Calculated properties

* Au$_3$Rh$_2$Zn$_4$ (#164): PBEsol density of states within about 0.2 eV of the Fermi level 0.251 states/eV per atom
* beta-WB (Cmcm), Mo substituting for W, 1 in 14: BLYP density of states within about 0.4 eV of the Fermi level 0.389 states/eV per atom
* Ga5Al3As2Sb6 (Pm), neutral Sb vacancy (site 4 of 6), 32-atom cell, from the pure elements: GAM formation energy 2.5 eV
* TiHf4NbC6 (P3m1), V substituting for Hf (site 1 of 4), 1 in 16: r²SCAN+SOC density of states within about 0.4 eV of the Fermi level 0.206 states/eV per atom